| formula | space group | functional | remark | energy of mixing ΔE_mix (reference states: V3Ag2 and Hf3Ag2, both in space group I4/mmm) [meV per atom] |
|---|---|---|---|---|
| Hf5VAg4 | #65 | r2SCAN meta-GGA | doubtful: the cell and its end members may not have kept one structure | -15.75 |